Computed values

Task: estimate the HSE06@PBE result for a (001) slab of reidite (zirconium(IV) silicate) [I4₁/a, tetragonal] (film 10.5 angstroms in thickness).
Answer: E_vac − E_CBM 2.44 eV

Task: estimate the PET-OMat-S (machine-learned potential) result for Ga₅AlAs₆ [Cm, monoclinic].
Answer: G_VRH 38.99 GPa, Young's modulus (Voigt–Reuss–Hill average) 96.28 GPa, Hill-averaged Poisson ratio 0.235, empirical Vickers hardness estimate 5.887 GPa, polycrystalline longitudinal sound velocity 4.840 km s⁻¹ and transverse wave speed cT in a polycrystalline solid 2.849 km s⁻¹

Q: What does PET-MAD-S 1.6 (machine-learned potential) give for Al₂AsSb [P3m1, trigonal]?
A: The C44 is 26.83 GPa.

Q: What does PBE give for the MoNbAs₄(100) surface [C2/m, monoclinic] (film 8.4 angstroms in thickness)?
A: The electron work function is 4.72 eV.

Task: estimate the r2SCAN result for the (11-20) surface of Y2Sc2Si3 [P-6m2] (11.8 Å film).
Answer: electron work function 3.67 eV

Measurements on the (110) surface of Cu (Fm-3m) find a work function of 4.7 eV (fcc, (110) face).
Q: What does PBEsol give for the (110) surface of Cu [Fm-3m] (5.0 Å film)?
A: The electron work function is 4.59 eV.

Q: What does PBE give for indium at the silicon position (In(Si)) (site 2 of 2) in NiPtSi₂ [Pmn2₁, orthorhombic] (12.5% In doping)?
A: The density of states within about 0.4 eV of the Fermi energy is 0.290 states/eV per atom.

Task: estimate the MACE-MPA-0+D3(BJ) (machine-learned potential) result for the GeSiO₄(010) surface [Cmmm, orthorhombic] (film 12.3 angstroms in thickness).
Answer: γ_surf 1.38 J/m²

Q: What does HSE06 give for Cd substituting for Au in LiAuF6 [R-3] (1 in 4)?
A: The calculated width of the largest electronic gap close to EF is 2.016 eV, the calculated energy gap between occupied and unoccupied states is 0.590 eV, the net spin magnetization integrated over the cell is 3 μ_B and the max. atomic spin moment ms is 0.411 μ_B.

Q: What does PBE+D3(BJ) give for the Ga₂NAs(11-20) surface [P3m1, trigonal] (film 5.4 angstroms in thickness)?
A: The ionisation energy is 5.02 eV.

Q: What does PBE give for WTaO₄ [Cmmm, orthorhombic]?
A: The ΔHf is -2.19 eV atom⁻¹.

Task: estimate the BLYP result for tungsten at the zirconium position (W(Zr)) in CsCl-type RuZr (1 in every 16 substituted) (remark: doubtful: it includes the strain energy of another functional's geometry).
Answer: substitution energy E_sub 2.22 eV

Q: What does PBE give for the Sn₂GeSi(11-20) surface [P3m1, trigonal] (4.3 Å film with H-terminated surfaces)?
A: The E_vac − E_CBM is 3.15 eV.

Q: What does PBEsol give for the TiWO₄(010) surface [Cmmm, orthorhombic] (film 10.3 angstroms in thickness)?
A: The density of states within about 0.2 eV of the Fermi energy is 0.654 states/eV per atom.

Task: estimate the PBEsol result for a neutral tantalum-on-tungsten antisite (Ta(W)) in WTa₇ [Im-3m, cubic] (cell size N_atoms = 32).
Answer: density of states within about 0.4 eV of the Fermi energy 1.200 states/eV per atom

Task: estimate the r²SCAN+D4 result for indium at the cadmium position (In(Cd)) in Cd₄Se₃S [P-43m, cubic] (1 in every 16 substituted) (remark: doubtful: it includes the strain energy of another functional's geometry).
Answer: substitution energy E_sub 0.84 eV

Task: estimate the r2SCAN result for the Ge₂Sb₂Se₅(010) surface [Cm, monoclinic] (film 11.2 angstroms in thickness).
Answer: E_vac − E_CBM 3.92 eV

Q: What does MACE-MPA-0 (machine-learned potential) give for cobalt at the copper position (Co(Cu)) in CuMnAl₂ [P4/mmm, tetragonal] (1 in every 8 substituted)?
A: The substitution energy E_sub is -0.86 eV.

Q: What does r2SCAN give for a neutral vacancy on the germanium sublattice (V(Ge)) (site 3 of 5) in Ge₅SiN₈ [Pm, monoclinic] (supercell size: 28 atoms, reference: pure elements) (remark: doubtful: it includes the strain energy of another functional's geometry)?
A: The defect formation enthalpy ΔHf is 9.32 eV.

Experimentally, bulk AlAs (zincblende, F-43m) has a band gap of 2.13 eV (300 K, indirect).
Task: estimate the HSE06@PBE result for the wurtzite aluminium arsenide(10-10) surface (film 10.4 angstroms in thickness).
Answer: calculated bandgap energy 2.23 eV

Task: estimate the PET-MAD-S 1.6 (machine-learned potential) result for Li4MgHg2Ge [R3m].
Answer: bulk elastic modulus 40 GPa

Task: estimate the SevenNet-0 (machine-learned potential) result for Al₂In₄ScYN₈ [Fmm2, orthorhombic].
Answer: volume 12.1 Å^3/atom

Task: estimate the PBE result for a neutral nickel-on-copper antisite (Ni(Cu)) in Al₃CuNi₂ [Cmmm, orthorhombic] (cell size N_atoms = 24).
Answer: density of states within about 0.4 eV of the Fermi energy 0.335 states/eV per atom

Task: estimate the PBEsol result for the orthorhombic dicadmium stannate(010) surface (film 5.0 angstroms in thickness).
Answer: ionisation energy 5.73 eV